Formula	System	Functional	Remark	Oxygen-17 quadrupolar coupling C_Q [MHz]	Asymmetry parameter of the nuclear quadrupole interaction
amorphous InGaZnO4 of low density (4.75 g/cm³)	O atom (bonded to 2 In and 1 Ga; 3.31 Å from the defect) at interstitial H (charge +1; as a hydroxyl; nearest metals Zn at 2.6 Å, Zn at 2.6 Å and In at 3.1 Å)	DFT-r2SCAN	such values missed their lab check; a learned potential made the glass	4.28	0.61